Within GGA-PBE, HgTeWO6 [P-421m] is found to have a hole conductivity effective mass (directional harmonic mean) of 1.712 m_e, an arithmetic mean of the Voigt and Reuss shear moduli of 19.12 GPa, a Young's modulus (Voigt–Reuss–Hill average) of 49.70 GPa, a C11 of 100.0 GPa and a C12 of 58.07 GPa.

Within revTPSS, the rubidium palladium platinum chloride Rb4PdPtCl8 [I4/mmm] (remark: doubtful: it includes the strain energy of another functional's geometry) is found to have an excess enthalpy over a mechanical mixture of P4/mmm Rb2PtCl4 and P4/mmm Rb2PdCl4 of -0.399 meV/atom.

a (001)-oriented scheelite LaNbO4 surface (5.9 Å film) was studied in r²SCAN, where its surface energy σ equals 0.77 J/m2.

The neutral Ar_{i} defect in intermetallic ThCu2 [P6/mmm] (36-atom cell, Cu-rich) was studied in r²SCAN, where its energy of formation equals 5.70 eV.

In the lab, PtSi (Pnma) shows a work function of 4.97 eV. Within RPBE, a (010)-oriented orthorhombic PtSi surface (7.2 Å film) is found to have an E_vac − E_F of 4.81 eV.

Within r²SCAN, the rubidium oxide RbO [Immm] is found to have a hole conductivity effective mass (directional harmonic mean) of 2.691 m_e.

The neutral V_{As} defect (site 1 of 4) in Al3As4Ga2Sb [Cm] (30-atom cell) was studied in GGA-PBE, where its calculated HOMO-LUMO gap equals 0.000 eV.

A (001) film of Ba2SnO4 (about 13 Å thick) was studied in DFT-LDA, where its calculated electronic band gap equals 2.67 eV.